Calculated properties

According to rev-vdW-DF2 on r2SCAN+rVV10 geometries, one Mn atom on free-standing pristine monolayer 1H-WSe2, at 4% biaxial tension (remark: not checked against measurements; a trap on the path costs more to leave; assumes that the spin changes freely) has a barrier to cross the sheet from its landing position of 0.38 eV.
According to rev-vdW-DF2 on r2SCAN+rVV10 geometries, one S atom on free-standing graphene with a four-atom hole (one C and its three neighbours) (remark: r2SCAN+rVV10 missed the one such barrier measured; bonds of the sheet break open; only between two bound sites, not for getting free; leaving the opening costs more; partly strain, at r2SCAN+rVV10's lattice constant) has an Ea for sheet penetration from the landing site of 0.10 eV.
At the r2SCAN+rVV10 level, single Pb atom on freestanding 1T-SnS2 monolayer with one S vacancy in the top S layer (remark: not checked against measurements) shows a ΔE‡ for downward passage through the sheet, relative to the landing site on the upper face of 1.95 eV and a penetration barrier from below, relative to the landing site of 1.89 eV.
At the HSE06+rVV10 on r2SCAN+rVV10 geometries level, single Re atom on freestanding 1T-TiS2 monolayer with one S vacancy in the top S layer (remark: not checked against measurements; a trap on the path costs more to leave) shows a ΔE‡ for downward passage through the sheet, relative to the landing site on the upper face of 0.30 eV and a penetration barrier from below, relative to the landing site of 0.62 eV.
According to r2SCAN+rVV10, lone cesium adatom on suspended monolayer 1H-MoTe2 with one oxygen dopant replacing an Te atom of the upper face (remark: not checked against measurements) has a ΔE‡ for downward passage through the sheet, relative to the landing site on the upper face of 7.10 eV and a penetration barrier from below, relative to the landing site of 6.40 eV.
At the HSE06+rVV10 on r2SCAN+rVV10 geometries level, Ir adatom on free-standing single-layer hexagonal BN with a four-atom vacancy (one N plus its three nearest neighbours) whose 6 rim atoms are singly H-terminated (remark: not checked against measurements) shows a barrier to cross the sheet from its landing position of 0.46 eV.
According to RPBE on r2SCAN+rVV10 geometries, isolated Sr atom on substrate-free 1T-HfSe2 single layer with a cross-layer Se vacancy pair on nearest-neighbour top and bottom sites (remark: not checked against measurements; the empty opening is metastable) has a barrier to cross the sheet from its landing position of 1.48 eV and a barrier to cross the sheet from its most stable binding site of 1.49 eV.
At the RPBE on r2SCAN+rVV10 geometries level, single Mn atom on freestanding 1T-SnS2 monolayer with one S vacancy in the top S layer (remark: not checked against measurements; may not be converged; a trap on the path costs more to leave; from below, a trap on the path costs more to leave; assumes that the spin changes freely) shows a ΔE‡ for downward passage through the sheet, relative to the landing site on the upper face of 0.41 eV and a penetration barrier from below, relative to the landing site of 1.06 eV.
According to RPBE on r2SCAN+rVV10 geometries, lone yttrium adatom on suspended monolayer 1H-MoTe2 with one oxygen dopant replacing an Te atom of the upper face (remark: not checked against measurements; a trap on the path costs more to leave; from below, a trap on the path costs more to leave; assumes that the spin changes freely) has a ΔE‡ for downward passage through the sheet, relative to the landing site on the upper face of 1.73 eV and a penetration barrier from below, relative to the landing site of 0.29 eV.
At the rev-vdW-DF2 on r2SCAN+rVV10 geometries level, h-BN monolayer, free-standing, with a 21.8° tilt grain boundary of 5- and 7-membered rings with like-atom N-N bonds, and one Cd atom (remark: not checked against measurements) shows a ΔE‡ for downward passage through the sheet, relative to the landing site on the upper face of 5.40 eV and a penetration barrier from below, relative to the landing site of 5.35 eV.
According to rev-vdW-DF2 on r2SCAN+rVV10 geometries, a free-standing 1H-WSe2 monolayer with one top-face Se monovacancy and a single H atom on the sheet (remark: r2SCAN+rVV10 missed the one such barrier measured; the highest hop lies on one face, not in the crossing; partly strain, at r2SCAN+rVV10's lattice constant) has a ΔE‡ for passage from above, landing-site reference of 2.33 eV, a barrier to pass through the sheet from where it lands, from below of 0.22 eV, a saddle-point energy for passage through the sheet relative to the isolated atom of -0.25 eV and an energy relative to ½ H2 at the transition state for passing through of 2.17 eV.
According to rev-vdW-DF2 on r2SCAN+rVV10 geometries, an isolated Br atom on free-standing 1L h-BN with a hexagonal six-atom pore whose 6 rim atoms are each bonded to one H (remark: r2SCAN+rVV10 missed the one such barrier measured; the atom probably desorbs more easily than it passes; partly strain, at r2SCAN+rVV10's lattice constant) has an Ea for sheet penetration from the landing site of 1.22 eV.
According to RPBE on r2SCAN+rVV10 geometries, single Mo atom on free-standing ML 1H-MoS2 with a pair of nearest-neighbour vacant S columns (remark: not checked against measurements; a trap on the path costs more to leave; leaving the opening costs more) has a barrier to cross the sheet from its landing position of 1.59 eV.
At the RPBE on r2SCAN+rVV10 geometries level, one Pb atom on free-standing monolayer 1T-HfSe2 with two Se vacancies, one in each face and as close as they can be (remark: not checked against measurements; may not be converged; the empty opening is metastable; leaving the opening costs more) shows a barrier to cross the sheet from its landing position of 0.92 eV.
According to HSE06-D3(BJ) on r2SCAN+rVV10 geometries, one Br atom on free-standing graphene with a divacancy whose 4 rim atoms are replaced by N and O in turn (remark: r2SCAN+rVV10 missed the one such barrier measured; bonds of the sheet break open; the atom probably desorbs more easily than it passes; partly strain, at r2SCAN+rVV10's lattice constant) has an Ea for sheet penetration from the landing site of 3.21 eV.